DFT results

With PBEsol ΔSCF on r²SCAN+rVV10 geometries, we obtain for a C atom (bonded to 3 H and Si; one of 3 alike) of intact adsorbed SiMe3Cl on bare monoclinic HfO2(001) (coverage 0.95 per nm²) (remark: its lab check passed, but had no case like this; the surface is metastable, as it has a lower form; at best metastable, as a reacted form is lower; a bond of the surface opens) an E_B(C 1s) (adsorbate-free surface E_vac = 0, calibrated to one experimental line) of 290.38 eV.

Calculations on a C atom (in C5H7NiO2; bonded to H and 2 C) of the adsorbed product of the step O-H* + Ni(acac)2 → O-Ni(acac)* + Hacac on silanol-terminated SiO2 (α-cristobalite, (101) face) with 4.9 single ≡Si–OH sites per nm² (at a coverage of 0.61/nm²) with PBEsol ΔSCF on r²SCAN+rVV10 geometries (remark: its lab check passed, but had no case like this; the product may have lower forms) yield an E_B(C 1s) (adsorbate-free surface E_vac = 0, calibrated to one experimental line) of 290.00 eV.